{"formula": "Ba5 Bi2 O2", "sg": "C2/m", "case": "(001) surface plane, film 15.5 angstroms in thickness", "xc": "r2SCAN+D3(BJ)-ATM", "calculated minimum vertical band gap [eV]": 1.279}